Computed values

rhombohedral AlInTe₂ in No. 166 (-2.4% axial strain in the [112̄0] direction) was studied in DFT-PBE, where its volume equals 29.0 Å³/atom.

Within PET-OMAD-S (machine-learned potential), monoclinic Ga₄PAs₃ in No. 7 is found to have a volume of 22.0 Å³/atom.

Within PBE+D3(BJ), Pt3S2Se4 in P-3m1 (-0.75% uniaxial strain along [11-20]) (remark: doubtful) is found to have a density of states within about 0.2 eV of the Fermi level of 0.176 states/eV per atom.

Within DFT-PBE, Sc3Ga3WO12 in R3 is found to have a volume of 11.2 Å³/atom.

trigonal CoMgO₂ in No. 156 was studied in PET-OMat-S (machine-learned potential) (remark: not the ground state; without LO-TO splitting), where its highest zone-center phonon equals 511 cm-1.

Within DFT-r2SCAN, triclinic Fe₇Sr₂F₁₈ in No. 2 is found to have a largest spin moment on one atom of 3.690 μB.

delta-WN in No. 187 ((0001) in-plane biaxial strain of +3%) was studied in DFT-PBEsol, where its calculated band gap equals 0.00 eV.

double perovskite AgCs₂SbBr₆ in No. 225 was studied in DFT-r2SCAN, where its hole mass (harmonic mean over directions) equals 0.355 m_e, its shear modulus (Hill average) equals 10.16 GPa, its Young's modulus (Hill average) equals 26.91 GPa, its elastic constant C11 equals 42.65 GPa and its elastic constant C12 equals 16.93 GPa.